{"compound": "monoclinic C6H4BClF3PO2", "space_group": "C2/c, #15", "method": "r2SCAN+D3(BJ)", "mean distance from the P site to its 2 nearest neighbours [Å]": 1.727}
{"compound": "monoclinic P2S3O2", "space_group": "C2/c, #15", "method": "r2SCAN+D3(BJ)", "mean distance from the P site to its 2 nearest neighbours [Å]": 2.090}